crystal & system & method & shortest Mg-Al distance [Å] & expansion normal to the boundary, relative to the clean one [Å] \\
\hline
Mg-containing symmetric tilt CSL boundary Σ13 (510)[001] in fcc-Al & taking the place of aluminum atoms, 0.82 solute atoms per square nanometre & r2SCAN & 2.96 & 0.00 \\